Q: What does r2SCAN+rVV10 give for Zn3S2F2 (C2)?
A: The formation energy is -1.6 eV/atom.